With LDA (VWN), we obtain for Ba1 Ga3 Pt1 (I4mm) a theoretical energy band gap of 0.00 eV.

With PBEsol, we obtain for Ti3C2P (P63/mmc) an elastic stiffness coefficient c$_{33}$ of 386.9 GPa, an elastic stiffness coefficient c$_{44}$ of 194.8 GPa, an isotropic Poisson ratio (VRH) of 0.251, a longitudinal acoustic velocity (polycrystalline average) of 9.041 km s⁻¹, a polycrystalline transverse sound velocity of 5.211 km s⁻¹ and an elastic-constant Debye temperature T$_{D}$ of 764.5 K.

With OFR2, we obtain for scheelite-type HfSiO4 (I41/a) (+2.4% biaxial strain in the (110) plane, other dimensions held) a strain energy of 18.20 meV atom⁻¹ and an average in-plane normal stress (+ tensile, − compressive) of 12.37 GPa.

Calculations on NbAl (P213) with PBEsol yield a mean atomic volume of 17.0 Å³ per atom.

Calculations on Fe1 Pt2 (Immm) with HSE06 (remark: doubtful: it relaxed to a cell whose proportions differ from the given one's by over 8%) yield a mean atomic volume of 14.6 Å³ per atom.

With TM, we obtain for 2H-gold (remark: doubtful) a Fermi velocity averaged over the Fermi surface of 13.02 10⁵ m/s.

With PBEsol, we obtain for Ba1 Mg3 (P6$_{3}$/mmc) a frequency of the lowest Γ-point optical mode (negative values denote imaginary frequencies) of 15.23 cm-1.

With r2SCAN, we obtain for SnSi2 (P3m1) (+1.2% biaxial strain in the (0001) plane) a cell length a of 4.165 Å, a lattice parameter c of 10.06 Å, a mass density of 3.843 g/cm³, an average nearest-neighbour interatomic distance of 2.485 Å, a shortest bond length from Sn to its first coordination sphere of 2.570 Å and a d$_{max}$ from Sn to its first coordination shell of 2.611 Å.

Calculations on C2 Ga2 Nb3 V1 (P3m1) with optB88-vdW yield a theoretical energy band gap of 0.00 eV.

With r²SCAN+D3(BJ), we obtain for Ta1 Te6 Zr2 (P$\bar{3}$m1) a mean atomic volume of 29.4 Å³ per atom.

Calculations on Cu2 Ga2 Sn1 (P$\bar{3}$m1) with PBEsol yield a formation energy of 0.03 eV atom⁻¹.

Calculations on Pt3 Ti2 (C2/m) with EAM (force field) yield a G$_{Hill}$ of 39.30 GPa, an isotropic Young's modulus in the Voigt–Reuss–Hill (VRH) scheme of 110.3 GPa, an isotropic Poisson ratio (VRH) of 0.404, a longitudinal acoustic velocity (polycrystalline average) of 4.128 km s⁻¹, a polycrystalline transverse sound velocity of 1.657 km s⁻¹ and an elastic-constant Debye temperature T$_{D}$ of 222.6 K.

Calculations on Au2 Ca1 In1 (Fm$\bar{3}$m) with HISS+SOC yield a theoretical energy band gap of 0.00 eV.

With PBEsol, we obtain for B1 In2 N1 P2 (Cm) a frequency of the lowest Γ-point optical mode (negative values denote imaginary frequencies) of 67.16 cm-1.

Calculations on Cu1 O3 Ta1 (R$\bar{3}$) with MACE-MPA-0 (machine-learned potential) yield a frequency of the lowest Γ-point optical mode (negative values denote imaginary frequencies) of 57.27 cm-1.

Calculations on O4 Sn1 Ti1 (I4$_{1}$/amd) with HSE06 (remark: without LO-TO splitting) yield a highest Γ-point phonon frequency of 925 cm-1.